DFT results

| crystal | symmetry | system | theory | remark | result |
|---|---|---|---|---|---|
| AlB2-type zirconium diboride | - | Na substitutional on Zr, doped with 12.5% sodium | PBEsol | - | DOS within ~0.4 eV of E_F 0.152 states/eV per atom |
| NaBaIrH6 | F-43m, No. 216 | neutral Na-on-Ir antisite, 72 atoms/cell | HSE06+SOC | - | net magnetic moment of the simulation cell (spin only) 1.966 μ_B; maximum on-site orbital magnetic moment (absolute value) 0.005 μ_B |
| Ru3Ir2NiAl2(110) slab | P4/mmm, No. 123 | d_slab = 9.6 Å | HISS | doubtful: it includes the strain energy of another functional's geometry | surface energy per unit area 3.0 J/m² |
| Pt2Ni3 | I4/mmm | - | PBEsol | - | calculated energy gap 0.0 eV |
| Pt4AgCu5 | - | thin film exposing the (101) face, ~8 Å thick ({501} of the parent tetragonal lattice), outermost Cu replaced by Ru | HSE06 | - | calculated energy gap 0.0 eV |
| V2RhPt3(110) slab | Pmm2, No. 25 | d_slab = 8.7 Å | HSE06 | doubtful: it includes the strain energy of another functional's geometry | surface energy per unit area 2.3 J/m² |
| Ru4IrCo9 | P3m1, No. 156 | - | BLYP | doubtful: it includes the strain energy of another functional's geometry | formation energy 0.2 eV/atom |
| Hf3Cu | P4/mmm, No. 123 | - | MS-PBEl | - | DOS within ~0.2 eV of E_F 0.834 states/eV per atom; average band velocity magnitude at E_F 2.709 10⁵ m/s |
| TaNbW6(100) slab | Imm2, No. 44 | d_slab = 7.9 Å | HSE06 | - | DOS within ~0.2 eV of E_F 0.712 states/eV per atom |
| Y6RuRh5 | Cmmm | neutral Y-on-Rh antisite (site 1 of 3), 36-atom cell | r²SCAN | - | mean outward displacement of first-shell atoms from the defect site 0.157 angstrom; largest host-atom relaxation distance 0.161 angstrom |
| Ra2PdO3 | Immm | (100) surface, 7.9 Å film | r2SCAN+D3(BJ)-ATM | - | DOS within ~0.2 eV of E_F 0.193 states/eV per atom |
| monazite-type lanthanum arsenate | - | Si substitutional on As, 1-in-4 replacement | r²SCAN | - | net magnetic moment of the simulation cell (spin only) 1 μ_B; maximum local spin moment 0.454 μ_B |
| Ru2Ni3CuAl6 | P4mm, No. 99 | neutral Ni-on-Cu antisite, 48-atom host supercell, chemical potentials taken from the elemental phases | PET-OMat-S (machine-learned potential) | - | formation enthalpy -0.8 eV |
| Zr2InN MAX phase | - | As substitutional on N, 1-in-8 replacement | MS-B86bl | - | DOS within ~0.4 eV of E_F 0.406 states/eV per atom |
| MgSc2Ni(110) slab | P4/mmm, No. 123 | d_slab = 4.5 Å | HSE12s | - | workfunction 3.3 eV |
| Zr2Ir2FeNiAl2 | P-4m2, No. 115 | - | GAM | - | DOS within ~0.4 eV of E_F 0.747 states/eV per atom; spin polarisation near the Fermi level -11.43 %; maximum local spin moment 2.358 μ_B |